Computed values

## InGaZnO4 with an amorphous structure, O atom (bonded to 1 Ga and 2 Zn; 3.81 Å from the defect) at interstitial H (charge +1; as a hydroxyl; nearest metals In at 2.4 Å, Zn at 2.5 Å, Zn at 2.6 Å, In at 2.6 Å and Ga at 2.7 Å)
HSE06 on r²SCAN geometries results
remark: such values missed their lab check; a learned potential made the glass; the sign means little, as η is near 1
¹⁷O quadrupole coupling C_Q (eQV_zz/h): 2.51 MHz

## V_O with 2 added F near the a-Al2O3/a-In3GaZn2O8 interface, distance from interface 2 into the amorphous Al2O3: 0.4 Å
HSE06 results
remark: one site in one model; a nearby site is lower; a lower state of another sort isn't counted; includes a wider rearrangement of the stack; a lower structure may be missing; not checked against measurements
dissociation energy into 2 separate interstitial F atoms 4.8 Å into amorphous Al2O3 (positive if bound), Fermi level at the valence band maximum of amorphous In3GaZn2O8: 2.56 eV
binding energy, positive = bound, referenced to 2 separate F interstitial atoms 4.8 Å into the amorphous Al2O3, at E_F = E_mid(a-In3GaZn2O8): 2.56 eV
binding energy relative to 2 separated F interstitials 4.8 Å deep in amorphous Al2O3 (positive for binding), with the Fermi level at the a-In3GaZn2O8 CBM: 2.56 eV

## N on O's site in amorphous In-Ga oxide (In:Ga = 1:2), at an O site originally bonded to Ga at 1.79 Å, Ga at 1.83 Å
HISS results
remark: a learned potential made the glass; not checked against measurements, and a related check on crystals missed; a single hole may be bound too weakly; one site in one model
correlation energy U including structural relaxation: -0.23 eV

## dissociative electron capture by gaseous IrI(CO)2 to give Ir(CO)2 + I⁻
ωB97M-V//ωB97X-D3(BJ) results
remark: not checked against measurements
thermodynamic threshold energy at 0 K: -0.37 eV

## silyl-transfer reaction B(CH3)3 + Si2H6 → CH3B(CH3)SiH3 + SiH3CH3 in the gas phase
PBE0-D3(BJ)//ωB97X-D3(BJ) results
remark: not checked against measurements
molar reaction enthalpy Δ_rH at T = 298 K: 32.9 kJ/mol

## single Ta atom adsorbed on TiN(111) with a complete O overlayer at the bulk-continuation N sites
transition-state theory on r²SCAN+rVV10 results
remark: this method missed its lab check on barriers; an idealized termination; the prefactor is assumed, and may be tenfold off
hopping rate per path in the easiest direction at 25 °C: 5.8e-09 s⁻¹
hopping rate per path in the easiest direction at 100 °C: 0.00012 s⁻¹
hopping rate per path in the easiest direction at 250 °C: 11 s⁻¹
hopping rate per path in the easiest direction at 400 °C: 6800 s⁻¹

## otherwise H-passivated Si(001)-(2×1) surface, band of the bend of CH bonded to C and Si (the 3rd highest in wavenumber of 3 such; one mode per cell) at the reacting site after the step C2H2(g) → C2H2* (at the two atoms of one dimer (bare Si and bare Si)), cell area 2.4 nm²
rev-vdW-DF2 results
remark: the product may have lower forms
harmonic vibrational wavenumber ν̃: 676 cm⁻¹

## cleavage of chlorine from surface-bound AlCl3I, with AlCl2I and Cl both staying adsorbed, on Al3Ta(110) terminated by aluminum
rev-vdW-DF2 results
aluminum-chlorine distance in the activated complex (bond being broken): 2.35 angstrom
imaginary frequency of the transition state (magnitude, rigid slab): 104 cm⁻¹
net Bader charge of the adsorbate at the transition state: -1.09 e
ZPE difference between transition state and initial state: -0.02 eV